Computed values

formula, space group, case, theory, remark, isotropic ¹¹⁵In hyperfine coupling a [MHz], axial ¹¹⁵In hyperfine coupling b (A∥ = a + 2b) [MHz]
bixbyite In2O3, -, "interstitial oxygen, charge +1, spin 1/2, about C1 symmetry, nucleus: In with 6 O at 2.16 to 2.23 Å, 4.69 Å from the atom with the most spin", HSE06 hybrid DFT, the isotropic part lacks core polarization, -4.88, 0.37
monoclinic Ga1 In1 O4 Zn1, P2/m, "tin-for-indium substitution paired with a zinc vacancy, Ga and Zn ordered in rows, charge 0, spin 1/2, on the In site with 6 O at a mean 2.19 Å, about C1 symmetry, nucleus: In with 6 O at 2.13 to 2.24 Å, 3.3 Å from the atom with the most spin", HSE06 hybrid DFT, this charge is never the stable one; the isotropic part lacks core polarization, -6.56, 0.12